Simulation summary

- amorphous Al2O3 with 7.2 OH per nm², reaction [C8H17S]* + MoCl5 → Cl* + [C8H17S]MoCl4 at a full inhibitor layer of 1-octanethiol (bound by OctSH + OH* → C8H17S* + H2O; 4.5 per nm²), less one molecule per cell,, 1.11 nm² cell, gas at 10 Pa: transition-state theory on optB88-vdW//r²SCAN+rVV10 (remark: not checked against measurements; in the adsorbed product the ligand only bridges to the surface; one patch of a glass that a learned potential made; the slab has a lower form; with estimated vibrations) kB T² d ln k_des/dT for the gaseous product at 400 °C 1.51 eV, log10 of the rate coefficient for desorption of the gaseous product in s⁻¹ at 400 °C 10.4
- amorphous SiO2 with 4.1 OH per nm², reaction O-H* + Ru(EtCp)(dmpd) → O-Ru(EtCp)* + Hdmpd (Ru(EtCp)(dmpd) = (2,4-dimethylpentadienyl)(ethylcyclopentadienyl)ruthenium) at a full inhibitor layer of (dimethylamino)trimethylsilane (bound by SiMe3(NMe2) + H* → SiC3H9* + C2H7N; 2.8 per nm²), less one molecule per cell,, 1.45 nm² cell, gas at 10 Pa: transition-state theory on HSE06-D3(BJ)//r²SCAN+rVV10 (remark: not checked against measurements; one patch of a glass that a learned potential made; the slab has a lower form; with estimated vibrations) kB T² d ln k_des/dT for the gaseous product at 250 °C 0.94 eV, log10 of the rate coefficient for desorption of the gaseous product in s⁻¹ at 250 °C 10.6
- amorphous HfO2 surface bearing 6.7 OH groups per nm², reaction OH* + toluidine → C7H8N* + H2O (toluidine = p-toluidine), cell footprint 1.19 nm², gas pressure set to 10 Pa: transition-state theory on r²SCAN+rVV10 (remark: not checked against measurements; one patch of a glass that a learned potential made; with estimated vibrations) kB T² d ln k_des/dT for the gaseous product at 250 °C 0.94 eV, log10(ν_des / s⁻¹) of the gaseous product at 250 °C 16.6, log10 of the rate coefficient for desorption of the gaseous product in s⁻¹ at 250 °C 7.6
- amorphous Si3N4 with 4.3 NH2 and 4.3 NH per nm², reaction N-H* + SiHCl3 → N-SiHCl2* + HCl, 1.16 nm² cell, gas at 10 Pa: transition-state theory on rev-vdW-DF2//r²SCAN+rVV10 (remark: not checked against measurements; its edge-sharing tetrahedra may be unusually reactive; one patch of a glass that a learned potential made; the adsorbed by-product has given its proton to another atom; the slab has a lower form) kB T² d ln k_des/dT for the gaseous product at 250 °C 0.63 eV, log10 of the rate coefficient for desorption of the gaseous product in s⁻¹ at 250 °C 10.4